Computed values

Formula  Space group  Case  Method  Remark  Result
MnCuZn6  P4/mmm  +1% biaxial strain in the (001) plane  DFT (PBEsol)  doubtful: it relaxed to a cell whose proportions differ from the given one's by over 8%  density of states within about 0.2 eV of the Fermi level 0.390 states/eV per atom; spin polarisation near the Fermi level -27.70 %; largest spin moment on one atom 2.934 μB; energy relative to the unstrained cell 0.409 meV/atom; mean in-plane stress, positive in tension 0.222 GPa
trigonal SnPbGe2Te6  P312, trigonal  -  rVV10  -  density of states within about 0.2 eV of the Fermi level 0.474 states/eV per atom
HfZr2TiN4  Pmm2  -  vdW-DF2  -  density of states within about 0.2 eV of the Fermi level 0.378 states/eV per atom
Ni2In  Fd-3m  -  TPSS  -  density of states within about 0.2 eV of the Fermi level 1.248 states/eV per atom
trigonal V2ZrS5Te  P3m1, trigonal  in the unit cell of V2MoS5Te  r2SCAN+rVV10  -  density of states within about 0.2 eV of the Fermi level 0.332 states/eV per atom; spin polarisation near the Fermi level -44.05 %; largest spin moment on one atom 0.947 μB
monoclinic Hf2Pt2ZnHg  C2/m, monoclinic  +1.6% biaxial strain in (001), no Poisson relaxation  hybrid DFT (HSE06)  -  density of states within about 0.2 eV of the Fermi level 0.249 states/eV per atom; energy relative to the unstrained cell 10.24 meV/atom; mean in-plane stress, positive in tension 5.437 GPa
tetragonal Zr2Ta2Cu  I4/mmm, tetragonal  -  hybrid DFT (HSE06)  -  density of states within about 0.2 eV of the Fermi level 0.843 states/eV per atom
cubic Fe2Co  Fd-3m, cubic  in the unit cell of Fe2Pd  optB86b-vdW  -  density of states within about 0.2 eV of the Fermi level 1.495 states/eV per atom; spin polarisation near the Fermi level -55.75 %; largest spin moment on one atom 2.093 μB
hexagonal TiTaInC  P6_3mc, hexagonal  in the unit cell of TiVInC  hybrid DFT (HSE06)  -  density of states within about 0.2 eV of the Fermi level 0.248 states/eV per atom
Ta3Au2  I4/mmm  -  DFT (r2SCAN)  -  density of states within about 0.2 eV of the Fermi level 0.567 states/eV per atom
trigonal HfMoSe2Te2  P-3m1, trigonal  in the unit cell of HfZrSe2Te2  rVV10  -  density of states within about 0.2 eV of the Fermi level 0.433 states/eV per atom
rhombohedral TiMoC2  R3m, rhombohedral  -  HSE03  -  density of states within about 0.2 eV of the Fermi level 0.041 states/eV per atom